Simulation summary

r2SCAN+rVV10 predicts that Mg2Ge2As3P (C2) has a calculated bandgap energy of 1.5 eV.

DFT-r2SCAN predicts that In2SbSe (P4/mmm) has a magnetic moment of 0.0 Bohr magnetons per atom.

DFT-r2SCAN predicts that Al35N36Nb (P3m1) has an atomic volume of 11 Å^3/atom.

DFT-r2SCAN predicts that In5IrSc (P4/mmm) has a minimum swap energy ΔE_swap over pairs of unlike atoms of 1.39 eV.